Calculations on Er7Mn8O24 (space group Pm) with r2SCAN+U yield a bulk modulus K of 185 GPa. With HSE06, we obtain for barium copper niobium oxide (Ba2CuNbO6) (space group No. 225) a calculated minimum direct band gap of 2.13 eV, a density of 6.77 g cm⁻³ and a decomposition energy (negative if stable) of 81 meV atom⁻¹. Calculations on CuZrSbO5 (space group No. 9) with r2SCAN+rVV10 yield a max. atomic moment of 0.62 μB, a magnetic polarization J of 0.00 T and an energy gain of the FM state over the most stable alternative spin configuration of -45 meV per magnetic atom. With r2SCAN+U, we obtain for nickel aluminum oxide (Ni2Al2O5) (space group No. 12) a volume of 9.4 Å³/atom.